First-principles data

Within r2SCAN meta-GGA, hafnium molybdenum nitride (HfMoN2) (P4/mmm, tetragonal) is found to have an E_f of -1.03 eV atom⁻¹.

yttrium nickel carbide (Y4Ni13C4) (Cmmm, orthorhombic) was studied in DFT (PBE), where its E_f equals -0.34 eV atom⁻¹.

Sb2SSeTe (R3m) was studied in PET-MAD-S 1.6+D3(BJ) (machine-learned potential), where its E_f equals -0.25 eV atom⁻¹.

Within DFT (PBEsol), zinc-blende AgCl is found to have an E_f of -0.51 eV atom⁻¹. In the lab, AgCl (Fm-3m) shows a formation enthalpy of -30 kcal/mol.

SnGeSiN4 (Cm, monoclinic) was studied in PET-OMat-S+D3(BJ) (machine-learned potential), where its E_f equals -0.28 eV atom⁻¹.

Within DFT (PBEsol), sodium scandium nickel silicide (NaScNi4Si2) (P-6m2, hexagonal) is found to have an E_f of -0.46 eV atom⁻¹.

Within SevenNet-0 (machine-learned potential), Y4ZnN4O (P-43m) is found to have an E_f of -1.09 eV atom⁻¹.

Ti3Si (P42/n) was studied in r2SCAN meta-GGA, where its E_f equals -0.53 eV atom⁻¹.

Within r2SCAN meta-GGA, TiWCo4 (R-3m) is found to have an E_f of -0.07 eV atom⁻¹.

lithium terbium manganese oxide (LiTbMn6O8) (R3, rhombohedral) was studied in PBE+U, where its E_f equals -2.11 eV atom⁻¹.

Within DFT (PBEsol), niobium vanadium oxide (Nb3VO8) (C2/m, monoclinic) is found to have an E_f of -2.63 eV atom⁻¹.

Within DFT (PBE), lead strontium zirconium oxide (PbSrZr2O6) (Cm, monoclinic) is found to have an E_f of -2.89 eV atom⁻¹.